1. Sc₂CdO₄ (No. 62): r²SCAN net magnetic moment 0.00 μB per atom
2. (100) Ti₂AlCs₂BO₈ surface (No. 33): r²SCAN surface energy 0.74 J/m²
3. Hf₂BO₈P (No. 119), temperature: 300, grain: 20, mass of: B, mass: 31.0: Boltzmann equation in r2SCAN, with B's mass set to 31 mean lattice thermal conductivity at 300 K by the Boltzmann equation in r2SCAN, with one element's mass changed 16.73 W/(m K), lattice thermal conductivity in its best direction at 300 K by the Boltzmann equation in r2SCAN, with one element's mass changed 18.23 W/(m K), lattice thermal conductivity in its worst direction at 300 K by the Boltzmann equation in r2SCAN, with one element's mass changed 15.97 W/(m K), ratio of the best direction's lattice thermal conductivity to the worst's at 300 K by the Boltzmann equation in r2SCAN, with one element's mass changed 1.14, mean lattice thermal conductivity with one isotope of each element at 300 K by the Boltzmann equation in r2SCAN, with one element's mass changed 16.83 W/(m K), mean width of the phonons, as a share of their frequency, at 300 K by the Boltzmann equation in r2SCAN, with one element's mass changed 1.10 %
4. SnFeCuLiS₄ (No. 82): r2SCAN+U calculated least direct gap 1.18 eV